When W2Mo2Se3Te5 (Cm, monoclinic) (P = 4 GPa) is calculated with rev-vdW-DF2 (remark: doubtful), the conduction-band effective mass is 0.44 m_e.
When C6H7NO3 (P21/m) is calculated with LDA, the conduction-band effective mass is 2.92 m_e.
When Pb3Cd2S5 (I4/mmm, tetragonal) ((100) plane strained biaxially by -0.75%) is calculated with HSE06, the conduction-band effective mass is 0.23 m_e.
We ran mBEEF on GeH4 (I-43m, cubic) (P = 1 GPa) (remark: doubtful) and found that its conduction-band effective mass is 1.02 m_e.